First-principles data

We ran GGA-PBEsol on NiAs-type IrSn and found that its Debye temperature derived from elastic moduli is 263.0 K.
We ran GGA-PBEsol on TiVC2 (space group R3m) and found that its Debye temperature derived from elastic moduli is 851.7 K.